Computed values

[r2SCAN ΔSCF on r2SCAN+rVV10 geometries] hydroxylated m-HfO2(-111) slab with 2.3 singly coordinated and 2.3 bridge-bonded OH groups per nm² of surface, surface O atom (bonded to 3 Hf, and to Ta of the adsorbate; 1.0 Å below the adsorbate-free surface's top heavy atom) beside the adsorbed product of the step O-H* + TaCl5 → O-TaCl4* + HCl, adsorption density 0.76 nm⁻² (remark: its lab check passed, but had no case like this; the product may have lower forms): O 1s core ionization energy (relative to the vacuum level of the surface with no adsorbate, calibrated using one experimental peak) = 535.51 eV, ΔE_B(O 1s) relative to the substrate line = 0.30 eV, initial-state component of the O 1s binding energy shift with respect to the substrate line = 0.41 eV, ΔBE_final(O 1s) vs. substrate peak = -0.11 eV
[r2SCAN ΔSCF on r2SCAN+rVV10 geometries] α-cristobalite SiO2(101) slab with single (Q3) silanols at a coverage of 4.9 nm⁻², O atom (in Cl3H2HfO3Ti; bonded to Ti and Hf) of the adsorbed product of the step Hf-O-H* + TiCl4 → Hf-O-TiCl3* + HCl (earlier: HfCl4 binds at O-H and loses Cl as HCl, then H2O replaces the grafted group's Cl with OH, releasing HCl (three times)), adsorption density 0.61 nm⁻² (remark: its lab check passed, but had no case like this; the product may have lower forms): O 1s core ionization energy (relative to the vacuum level of the surface with no adsorbate, calibrated using one experimental peak) = 536.56 eV, ΔE_B(O 1s) relative to the substrate line = -1.41 eV, initial-state component of the O 1s binding energy shift with respect to the substrate line = -0.05 eV, ΔBE_final(O 1s) vs. substrate peak = -1.36 eV
[HSE06 ΔSCF on r2SCAN+rVV10 geometries] amorphous Al2O3 bearing 7.2 OH groups per square nanometer, surface O atom (bonded to 2 Al, and to Hf of the adsorbate; 1.3 Å below the adsorbate-free surface's top heavy atom) beside the adsorbed product of the step O-H* + HfCl4 → O-HfCl3* + HCl, adsorption density 0.90 nm⁻² (remark: its lab check passed, but had no case like this; one small patch, and a learned potential made the glass; the surface is metastable, as it has a lower form; the product may have lower forms): O 1s core ionization energy (relative to the vacuum level of the surface with no adsorbate, calibrated using one experimental peak) = 535.54 eV, ΔE_B(O 1s) relative to the substrate line = -0.45 eV
[PBEsol ΔSCF on r2SCAN+rVV10 geometries] clean Ru(0001) surface, O atom (bonded to 3 Ru of the surface) of the adsorbed product of the step OMe* → O* + CH3* (earlier: OMe is adsorbed alone), adsorption density 0.99 nm⁻² (remark: the product may have lower forms): O 1s XPS peak position on a Fermi-referenced binding-energy scale calibrated with one measured line = 530.66 eV